Calculated properties

crystal  case  method  remark  triple donor level (2+/3+) above E_v [eV]
C-type dysprosium oxide  chromium incorporated on the dysprosium sublattice (Cr_Dy), site 8a, first coordination shell 6 × O, average site–O distance 2.28 Å  G0W0 from r2SCAN + r2SCAN relaxation energies  less sure for a partly filled d or f shell; the carriers may be the host's own; a charge may not be stable; the host's gap may be too narrow; not converged with the cell's size; not checked against measurements  0.60